Calculated properties

PBEsol run on MoCrC2 (space group P-3m1), (10-10) surface, 4.9 Å film (remark: doubtful) finished: electronic density of states near the Fermi level (within about 0.2 eV) = 0.862 states/eV per atom
LDA run on ScZnAlO₄ (space group R3m), Mg_Sc, 1 of 4 replaced (remark: doubtful) finished: net spin magnetization integrated over the cell = 0.353 μ_B, largest on-site spin moment = 0.024 μ_B
HSE06 run on Cd₃SSeTe (space group P3m1), with -1.5% equibiaxial strain parallel to (0001) in the ordered crystal's frame finished: calculated widest band gap in the vicinity of the Fermi level = 0.819 eV, calculated E_gap (HOMO-LUMO) = 0.819 eV
HSE06@PBE run on PbBrI (space group P3m1), 2D form, 3 layers thick finished: calculated direct band gap = 3.045 eV
PBE run on WC-type NbN (112̄0) surface, 4.4 Å thick film finished: average nearest-neighbor distance = 2.115 Å, extent of the slab's atomic coordinates along the surface normal = 2.779 Å, minimum distance between any two atoms = 2.069 Å
PBE run on AuCuSn₂ (101̄0) surface (space group P3̄m1), 14.9 Å thick film finished: surface energy per unit area = 0.61 J/m2
MACE-MPA-0 (machine-learned potential) run on CoPtGeSi (space group P4mm) finished: mean atomic volume = 13.8 Å^3/atom
LDA run on chalcostibite CuSbS₂, Sn_Sb, 1 of 8 replaced finished: calculated widest band gap in the vicinity of the Fermi level = 0.648 eV, calculated E_gap (HOMO-LUMO) = 0.000 eV; vs lab value: CuSbS2 (Pnma): optical gap 1.5 eV (surface oxidised to antimony oxide, optical measurements)
PBEsol+D3(BJ) run on Mg₆S₃SeTe₂ (space group Pmm2), v_Mg⁰ (site 2 of 6), relative to the pure elements, supercell of 24 atoms (remark: doubtful: it includes the strain energy of another functional's geometry) finished: E_form = 5.33 eV
LDA run on Nb2CS2, In substituting for Nb in a sheet, 1 in 14 finished: electronic density of states near the Fermi level (within about 0.4 eV) = 0.247 states/eV per atom
HSE06 run on Pb₂SnTiO₆ (100) surface (space group I4/m), 11.4 Å thick film finished: calculated direct band gap = 3.263 eV
PBEsol run on Co2AgCu (space group Cm), (010) surface, 7.7 Å film finished: WF = 4.40 eV
PBEsol run on ordered Cs₀.₅Rb₀.₅CuO₂ (space group Amm2) finished: E_form = -1.05 eV per atom
SevenNet-l3i5 (machine-learned potential) run on ordered In₀.₅Ga₀.₅AlO₃ (space group Cm) finished: mean atomic volume = 11.2 Å^3/atom
r2SCAN run on Cu₂NiO₄ (space group Imma) finished: electronic density of states near the Fermi level (within about 0.4 eV) = 0.624 states/eV per atom
rigid-ion Morse (force field) run on h-MgO (101̄0) surface (space group P6₃/mmc), 18.1 Å thick film finished: surface energy per unit area = 1.08 J/m2; vs lab value: MgO (Fm-3m): surface energy 1.2 J/m² (experimental)